DFT results

a-InGaZnO (In:Ga:Zn = 1:3:2), O atom (neighbours Ga at 1.86 Å (which has 3 O), Ga at 1.90 Å (4 O), In at 2.10 Å (5 O); 2.29 Å from the defect) at an O vacancy (charge +1; the missing O was bonded to 1 In, 1 Ga and 1 Zn; nearest metals Ga at 1.7 Å, Zn at 2.0 Å, In at 2.5 Å, Ga at 3.1 Å and In at 3.4 Å) by r²SCAN (remark: not checked against measurements; a learned potential made the glass; this form is never the stable one in HSE06) → isotropic hyperfine interaction constant of the ¹⁷O nucleus -65.3 MHz, smallest-magnitude ¹⁷O A-tensor principal component -56.2 MHz, intermediate-magnitude principal component of the oxygen-17 hyperfine interaction -56.7 MHz, largest-magnitude principal value of the ¹⁷O hyperfine tensor -83.1 MHz
(Zn, Ge)-codoped w-GaN with Zn on 16.7% and Ge on 16.7% of cation sites, no applied stress, one SQS realization with cell contents Ga32Zn8Ge8N48 by DFT-LDA (remark: not checked against measurements) → unit-cell parameter a 3.155 Å, unit-cell edge c 5.148 Å
ZrO2 (Pca2₁) doped with Ti at 18.8% of the cation sublattice, zero stress, one Zr26Ti6O64 SQS supercell, coherent switching path through the t-phase by DFT-LDA (remark: the same calculation in r2SCAN+rVV10 missed its lab check; real films switch at far lower fields) → intrinsic coercive field from the maximum slope of the switching path, forward 9.6 MV/cm, ideal coercive field from the steepest point of the switching energy profile, backward 8.8 MV/cm
costibite CoSbS [Pmn21], r2SCAN structure, axes a < b < c by r²SCAN + SOC (remark: its Fermi surface is small, so slight doping could change this greatly; it has a gap, or nearly one, in some functional, so may be no metal) → average carrier speed at the Fermi level 1.76 ×10⁵ m/s
gallium zinc oxide (amorphous, 2 Ga per 1 Zn), Ga atom (bonded to 4 O; 3.04 Å from the defect) at an O vacancy holding one H (charge -1; as H on metal; the missing O was bonded to 2 Ga and 1 Zn; nearest metals Ga at 1.3 Å, Ga at 2.0 Å, Zn at 2.1 Å, Ga at 3.1 Å and Ga at 3.3 Å) by HSE06 on r²SCAN geometries (remark: such values missed their lab check; a learned potential made the glass; metals trap two of the electrons, and in HSE06 such forms are almost never as stable as charge +1) → ⁷¹Ga C_Q -14.9 MHz
indium gallium oxide (amorphous, 1 In per 2 Ga), In atom (bonded to 6 O; 3.72 Å from the defect) at interstitial H (charge -1; as a hydroxyl; nearest metals In at 2.6 Å, In at 2.8 Å, Ga at 2.9 Å, Ga at 3.0 Å and Ga at 3.4 Å) by LAK on r²SCAN geometries (remark: such values missed their lab check, which had only other elements; a learned potential made the glass; metals trap two of the electrons, and in HSE06 such forms are almost never as stable as charge +1) → ¹¹⁵In C_Q 272 MHz
low-density amorphous InGaZnO4 (5.24 g/cm³), O atom (bonded to 2 In and 2 Zn; 3.98 Å from the defect) at an O vacancy holding one H (charge -1; as H on metal; the missing O was bonded to 1 In, 2 Ga and 1 Zn; nearest metals Zn at 1.6 Å, In at 2.0 Å, Ga at 2.3 Å, In at 3.2 Å and Ga at 3.4 Å) by HSE06 on r²SCAN geometries (remark: such values missed their lab check; a learned potential made the glass; it may ionize in a larger cell; metals trap two of the electrons, and in HSE06 such forms are almost never as stable as charge +1) → ¹⁷O quadrupole coupling constant (C_Q) 3.24 MHz
amorphous In2O3, O atom (bonded to 4 In; 2.91 Å from the defect) at an O vacancy (charge +2; the missing O was bonded to 4 In; nearest metals In at 1.9 Å, In at 2.3 Å, In at 2.6 Å, In at 2.8 Å and In at 3.0 Å) by LAK on r²SCAN geometries (remark: such values missed their lab check; a learned potential made the glass) → ¹⁷O quadrupole coupling constant (C_Q) 1.17 MHz
dissociative (e,2e) reaction of gas-phase BHF2 leading to neutral BHF and the F⁺ ion by ωB97M-V//ωB97X-D3(BJ) (remark: not checked against measurements) → thermochemical onset at 0 K 24.87 eV
NC4H8⁻ formation via Si atom loss upon electron attachment to gas-phase Si(NC4H8), ligand: pyrrolidino by CCSD(T)//ωB97X-D3(BJ) (remark: not checked against measurements) → thermochemical onset at 0 K 3.28 eV
gas-phase ion-pair formation e⁻ + Si2H5(NiPr2) → SiH3SiHN(CH(CH3)2)2⁺ + H⁻ + e⁻, parent molecule: (diisopropylamino)disilane by CCSD(T)//ωB97X-D3(BJ) (remark: not checked against measurements) → thermochemical onset at 0 K 8.68 eV
monoclinic gallium oxide, Cu atom occupying a Ga lattice site, lowest-energy configuration for each charge state by HSE (remark: the supercell may bias an open shell's anisotropy; not checked against measurements) → change in charged-state formation energy at E_F = VBM, q = -1, hydrostatic ΔV/V = -1.5% 52 meV, change in charged-state formation energy at E_F = VBM, q = -1, hydrostatic ΔV/V = +1.5% -53 meV, strain-induced shift in formation energy under -2% in-plane biaxial strain on (001), q = -1, E_F = E_VBM 93 meV, strain-induced shift in formation energy under +2% in-plane biaxial strain on (001), q = -1, E_F = E_VBM -221 meV, change in defect formation energy at -1% strain under uniaxial stress along [100], charge state -1, Fermi level at the VBM -12 meV, change in defect formation energy at +1% strain under uniaxial stress along [100], charge state -1, Fermi level at the VBM 8 meV
N dangling bond bonded to three Ga in the HfO2/GaN(0001) interfacial region, 1.1 Å into the GaN from interface 2, the N face, (000-1), of GaN against HfO2, total charge 0, reaction: N• + H2 → N-H + H by r²SCAN+rVV10 (remark: one path at one site in one model; the start is hardly a minimum; the released atom ends up bonded, not free; not checked against measurements) → energy barrier from the initial state to the transition state 0.01 eV, reaction energy -0.94 eV
gas-phase reaction Rh(O)H2⁻ → Rh(O)H + H⁻ by ωB97M-V//ωB97X-D3(BJ) (remark: not checked against measurements) → D(0 K) 3.78 eV
clean GaN(10-10), strained by −3.0% in its plane, reaction Ga(CH3)3(g) → Ga(CH3)2* + CH3* (dissociative adsorption; Ga(CH3)2 goes to the N atom and CH3 to the Ga atom) at two bonded surface atoms (bare Ga and bare N), 1.24 nm² cell by ωB97M-V//r²SCAN+rVV10 (remark: not checked against measurements) → precursor-state adsorption energy before reaction (negative = bound) -1.91 eV, reaction energy ΔE, separated reactants → product -2.80 eV
reaction Cu(dmap)2* → Cu(CH3N(CH3)CH2CH(CH2)O)(dmap)* + H* on Al-terminated θ-CuAl2(001) precovered with 21.9 Cu per nm², 1.83 nm² cell, dmap: 1-dimethylamino-2-propoxide by harmonic transition-state theory on rev-vdW-DF2 (remark: this method missed its lab check on clean surfaces' barriers; the surface itself rearranges; a bond is so stretched that an adsorbate may be little more than its pieces; the layer has a lower arrangement that the search missed; the barrier may be far too high, as the path may not begin at the reactant's lowest pose; the layer rearranges into a lower form than its reference; the layer is metastable; may be too fast, as any rise to the separated fragments isn't counted) → log10 of the forward rate constant in s⁻¹ at 200 °C -6.0, log10 of the forward rate constant in s⁻¹ at 300 °C -2.7, log10 of the forward rate constant in s⁻¹ at 400 °C -0.4